Computed values

Task: estimate the RPBE//rev-vdW-DF2 result for loss of one I atom from adsorbed SiBr2I2 to the surface, forming SiBr2I* and I*, on Si-terminated MoSi2(112) in the tetragonal phase (remark: an adsorbate has partly split).
Answer: E_a from the adsorbed reactant 0.24 eV

Q: What does r²SCAN+rVV10 give for the reaction Ru(EtCp)2 → Ru(EtCp)* + EtCp* (Ru(EtCp)2 = bis(ethylcyclopentadienyl)ruthenium) at a full inhibitor layer of acetic acid (bound by AcOH → C2H3O* + O* + ½ H2; 3.9 per nm²) on clean molybdenum (110) surface (supercell area of 1.54 nm²) (remark: not checked against measurements; a product has no bond to the surface, and might desorb; its electronic state is in doubt)?
A: The energy change of reaction from isolated reactants to adsorbed products is 0.20 eV.

Task: estimate the HSE06 result for missing O atom with N added, near the boundary of amorphous SiO2 on amorphous InGaZnO4 (model 2) (at a depth of 1.7 Å in amorphous SiO2 from interface 1) (remark: one site in one model; includes a wider rearrangement of the stack; not checked against measurements).
Answer: N binding energy at fixed charge state q = +2 (free-atom reference, positive = bound) 3.48 eV, energy required to remove the N atom to a free atom, with the Fermi level at the VBM of amorphous InGaZnO4 3.48 eV and energy gain on capture of a free N atom (positive if bound), Fermi level at the centre of the a-InGaZnO4 gap 3.84 eV

Task: estimate the r²SCAN result for an In atom (bonded to 5 O; 2.97 Å from the defect) at an O vacancy holding two H (charge 0; as two H on metals; the missing O was bonded to 2 Ga and 1 Zn; nearest metals Ga at 1.9 Å, Zn at 1.9 Å, Ga at 2.2 Å, Ga at 2.8 Å and In at 3.6 Å) in amorphous InGaZnO_x (In/Ga/Zn molar ratio 2/1/1) (remark: not checked against measurements; a learned potential made the glass; includes a lasting rearrangement of the glass; with the core hole its sign may differ).
Answer: ΔE_B(In 1s, initial state) with respect to the pristine-film In average -0.10 eV and initial-state In 1s core-level binding energy shift relative to the same atom in the defect-free structure 0.19 eV

Q: What does transition-state theory on optB88-vdW//r²SCAN+rVV10 give for the reaction O-H* + Ru(tmm)(CO)3 → O-Ru(CO)3(tmm·H)* (Ru(tmm)(CO)3 = tricarbonyl(trimethylenemethane)ruthenium) at a full inhibitor layer of trimethoxy(propyl)silane (bound by Si(nPr)(OMe)3 + H* → SiC5H13O2* + CH4O; 2.5 per nm²), less one molecule per cell, on amorphous HfO2 with 6.7 OH per nm² (1.19 nm² cell, gas at 10 Pa) (remark: not checked against measurements; one patch of a glass that a learned potential made; other bonds change too; with estimated vibrations)?
A: The log10 of net reaction events per site per second at 150 °C, disregarding competing reactions is -7.5, the log10 of net reaction events per site per second at 250 °C, disregarding competing reactions is -6.4 and the log10 of net reaction events per site per second at 350 °C, disregarding competing reactions is -6.7.

Task: estimate the rev-vdW-DF2 result for cyclo[C(C(CH2)2)CH(O)CHC(C)CHCH](ads) on Ru(0001) (remark: this method missed its lab check).
Answer: formation energy E_f with respect to gaseous CH4, H2O and H2 8.44 eV

Task: estimate the r²SCAN on HSE06 geometries result for the complex formed by an O interstitial and a C interstitial in diamond cubic Si (charge +1, spin 1/2, about Cs symmetry, nucleus: Si with 4 Si at 2.32 to 2.36 Å, 3.42 Å from the atom with the most spin, mean of 2 alike) (remark: sensitive to the k-mesh).
Answer: net spin within the atom's Voronoi cell 0.040 electrons

Task: estimate the RPBE//r²SCAN+rVV10 result for the reaction Ga(CH3)3(g) → Ga(CH3)2* + CH3* (dissociative adsorption; the two halves go to the two atoms of one dimer) at whichever two nearby dimer atoms give the lowest path (bare Ge and bare Ge) on clean Ge(001)-2×1 (2.56 nm² cell) (remark: not checked against measurements).
Answer: E_rxn (product vs. separated reactants) -0.95 eV